an O vacancy in amorphous In-Ga-Zn oxide (In:Ga:Zn = 1:2:1), 171-atom sample no. 5, Fermi level at the conduction band minimum, against ½O2 by HISS (remark: a learned potential made the glass; not checked against measurements; corrected for the glass's own relaxation) => lowest formation energy plus long-range migration barrier (charge +2) 5.56 eV
H interstitial in 3:2:1 (In:Ga:Zn) amorphous In-Ga-Zn oxide, averaged over samples, EF at the CBM, relative to ½H2 by DD-PBE0 (remark: a learned potential made the glass; the activation energy is too high, to judge by measurements) => lowest formation energy plus long-range migration barrier (charge +1) 0.48 eV
oxygen vacancy (V_O) in low-density amorphous InGaZnO4 (ρ = 5.24 g/cm³), 168-atom model no. 5, EF = E_CBM, chemical potential from ½O2 by DD-PBE0 (remark: a learned potential made the glass; not checked against measurements; corrected for the glass's own relaxation) => lowest formation energy plus long-range migration barrier (charge +2) 5.31 eV
O-vacancy defect in a-In-Ga-Zn-O of metal composition In:Ga:Zn = 2:1:1 (atomic), 171-atom model no. 3, EF = E_CBM, chemical potential from ½O2 by DD-PBE0 (remark: a learned potential made the glass; not checked against measurements) => lowest formation energy plus long-range migration barrier (charge +2) 3.82 eV
V_O in a-In-Ga-O (In:Ga = 1:5), 180-atom model no. 1, EF = E_CBM, chemical potential from ½O2 by DD-PBE0 (remark: a learned potential made the glass; not checked against measurements) => lowest formation energy plus long-range migration barrier (charge +2) 5.63 eV
H interstitial in amorphous In-Ga-O (In:Ga = 1:2), 180-atom model no. 7, EF = E_CBM, chemical potential from ½H2 by r2SCAN (remark: a learned potential made the glass; the activation energy is too high, to judge by measurements) => lowest formation energy plus long-range migration barrier (charge +1) 0.36 eV
V_O in a-In-Zn-O (In:Zn = 1:1), 162-atom model no. 2, EF = E_CBM, chemical potential from ½O2 by DD-PBE0 (remark: a learned potential made the glass; not checked against measurements) => lowest formation energy plus long-range migration barrier (charge +2) 3.46 eV
H interstitial in 2:1:3 (In:Ga:Zn) amorphous In-Ga-Zn oxide, 162-atom model no. 5, EF = E_CBM, chemical potential from ½H2 by DD-PBE0 (remark: a learned potential made the glass; the activation energy is too high, to judge by measurements) => lowest formation energy plus long-range migration barrier (charge +1) 0.48 eV
H interstitial in 3:1:2 (In:Ga:Zn) amorphous In-Ga-Zn oxide, 168-atom model no. 7, EF = E_CBM, chemical potential from ½H2 by HSE06 (remark: a learned potential made the glass; the activation energy is too high, to judge by measurements) => lowest formation energy plus long-range migration barrier (charge +1) 0.14 eV
H interstitial in 1:1:2 (In:Ga:Zn) amorphous In-Ga-Zn oxide, 162-atom model no. 5, EF = E_CBM, chemical potential from ½H2 by DD-PBE0 (remark: a learned potential made the glass; the activation energy is too high, to judge by measurements) => lowest formation energy plus long-range migration barrier (charge +1) 0.70 eV
O-vacancy defect in a-In-Ga-Zn-O of metal composition In:Ga:Zn = 4:2:3 (atomic), averaged over samples, EF at the CBM, relative to ½O2 by HSE06 (remark: a learned potential made the glass; not checked against measurements) => lowest formation energy plus long-range migration barrier (charge +2) 3.30 eV
O-vacancy defect in a-In-Ga-Zn-O of metal composition In:Ga:Zn = 4:1:1 (atomic), 174-atom model no. 2, EF = E_CBM, chemical potential from ½O2 by HSE06 (remark: a learned potential made the glass; not checked against measurements; the highest saddle's energy is only estimated; corrected for the glass's own relaxation) => lowest formation energy plus long-range migration barrier (charge +2) 3.20 eV
H interstitial in amorphous Ga-Zn-O (Ga:Zn = 5:1), 174-atom model no. 1, EF = E_CBM, chemical potential from ½H2 by DD-PBE0 (remark: a learned potential made the glass; the activation energy is too high, to judge by measurements) => lowest formation energy plus long-range migration barrier (charge +1) 1.40 eV
H interstitial in amorphous Ga-Zn-O (Ga:Zn = 2:1), 168-atom model no. 1, EF = E_CBM, chemical potential from ½H2 by HSE06 (relaxed in HSE06) (remark: a learned potential made the glass; the activation energy is too high, to judge by measurements) => lowest formation energy plus long-range migration barrier (charge +1) 1.18 eV
an O vacancy in amorphous In-Ga-Zn oxide (In:Ga:Zn = 1:4:1), 174-atom sample no. 6, Fermi level at the conduction band minimum, against ½O2 by HSE06 (remark: a learned potential made the glass; not checked against measurements; the highest saddle's energy is only estimated) => lowest formation energy plus long-range migration barrier (charge +2) 4.94 eV
interstitial H in amorphous In-Ga-Zn oxide (In:Ga:Zn = 3:1:1), mean over samples, Fermi level at the conduction band minimum, against ½H2 by HISS (remark: a learned potential made the glass; the activation energy is too high, to judge by measurements) => lowest formation energy plus long-range migration barrier (charge +1) 0.42 eV
H interstitial in 5:1:3 (In:Ga:Zn) amorphous In-Ga-Zn oxide, 168-atom model no. 2, EF = E_CBM, chemical potential from ½H2 by HISS (remark: a learned potential made the glass; the activation energy is too high, to judge by measurements; the highest saddle's energy is only estimated) => lowest formation energy plus long-range migration barrier (charge +1) 0.44 eV
an O vacancy in amorphous Ga2O3, mean over samples, Fermi level at the conduction band minimum, against ½O2 by DD-PBE0 (remark: a learned potential made the glass; not checked against measurements) => lowest formation energy plus long-range migration barrier (charge +2) 6.39 eV
V_O in a-In-Zn-O (In:Zn = 1:5), averaged over samples, EF at the CBM, relative to ½O2 by DD-PBE0 (remark: a learned potential made the glass; not checked against measurements) => lowest formation energy plus long-range migration barrier (charge +2) 3.80 eV
V_O in a-In-Zn-O (In:Zn = 5:1), 174-atom model no. 2, EF = E_CBM, chemical potential from ½O2 by r2SCAN (remark: a learned potential made the glass; not checked against measurements) => lowest formation energy plus long-range migration barrier (charge +2) 2.09 eV
V_O in a-In-Zn-O (In:Zn = 1:3), 153-atom model no. 3, EF = E_CBM, chemical potential from ½O2 by HSE06 (relaxed in HSE06) (remark: a learned potential made the glass; not checked against measurements; the highest saddle's energy is only estimated) => lowest formation energy plus long-range migration barrier (charge +2) 3.34 eV
H interstitial in amorphous In-Sn-O (In:Sn = 9:1), 153-atom model no. 5, EF = E_CBM, chemical potential from ½H2 by DD-PBE0 (remark: a learned potential made the glass; the activation energy is too high, to judge by measurements) => lowest formation energy plus long-range migration barrier (charge +1) -0.12 eV
an O vacancy in amorphous In-Ga oxide (In:Ga = 2:1), mean over samples, Fermi level at the conduction band minimum, against ½O2 by r2SCAN (remark: a learned potential made the glass; not checked against measurements) => lowest formation energy plus long-range migration barrier (charge +2) 2.58 eV
V_O in a-Ga-Zn-O (Ga:Zn = 1:1), 162-atom model no. 7, EF = E_CBM, chemical potential from ½O2 by r2SCAN (remark: a learned potential made the glass; not checked against measurements) => lowest formation energy plus long-range migration barrier (charge +2) 4.58 eV